## AlN in P63mc, ordered alloy with Sc on 1 of 6 Al sites, wurtzite structure, neutral Al5ScN6 cell of symmetry P31m, in tension along [0001], other stresses relaxed
GGA-PBEsol results
remark: not checked against measurements; earlier instabilities weren't tested
ideal tensile strength (ITS, first local maximum in true stress): 35.6 GPa
engineering tensile strain at peak stress: 17.5 %
solute-induced relative change in the host's ideal strength in tension: -13.4 %

## silicon in #227, ordered B-for-Si substitution (1 per 32 Si sites), Si31B (I-43m), uncharged cell, stretched in the [111] direction with all other strains free to relax
r²SCAN results
remark: not checked against measurements; earlier instabilities weren't tested; the crystal gives way abruptly
ideal tensile strength (ITS, first local maximum in true stress): 21.7 GPa
engineering tensile strain at peak stress: 16.9 %

## GaAs in F-43m, ordered alloy with Y on 1 of 8 Ga sites, neutral Ga7YAs8 cell of symmetry F-43m, in tension along [111], other stresses relaxed
RPBE results
remark: not checked against measurements; earlier instabilities weren't tested
ideal tensile strength (ITS, first local maximum in true stress): 6.20 GPa
engineering tensile strain at peak stress: 11.2 %
solute-induced relative change in the host's ideal strength in tension: -35.2 %